{"compound": "Ni4CrSc", "space_group": "F-43m", "method": "DFT (r2SCAN)", "imaginary part of the dielectric constant due to interband transitions at 0.5 eV": 90, "imaginary part of the dielectric constant due to interband transitions at 0.75 eV": 91, "imaginary part of the dielectric constant due to interband transitions at 1 eV": 63, "imaginary part of the dielectric constant due to interband transitions at 1.25 eV": 40, "imaginary part of the dielectric constant due to interband transitions at 1.5 eV": 30, "imaginary part of the dielectric constant due to interband transitions at 2 eV": 19}
{"compound": "BaRh5P2", "space_group": "Immm", "method": "DFT (r2SCAN)", "shortest Rh–P distance [angstrom]": 2.27, "shortest Ba–Rh distance [angstrom]": 3.25}
{"compound": "RuCaO4", "space_group": "Pbcn", "method": "r2SCAN shifted to the HSE06 gap", "RI (long-wavelength limit)": 2.39, "high-frequency dielectric constant": 5.71, "n at 589 nm": 2.85, "long-wavelength refractive-index anisotropy": 0.123, "birefringence at 589 nm": 0.373, "direct-transition absorption onset at α = 1 × 10⁴ cm⁻¹ [eV]": 2.16}
{"compound": "Nb2Ru3Al", "space_group": "Cmmm", "method": "DFT (r2SCAN)", "optical dielectric constant (real part, 633 nm)": 18, "imaginary dielectric function ε2(633 nm)": 25}